DFT results

## scandium osmium germanide (ScOsGe) (P-62m)
DFT-PBEsol results
density of states within about 0.4 eV of the Fermi energy: 0.293 states/eV per atom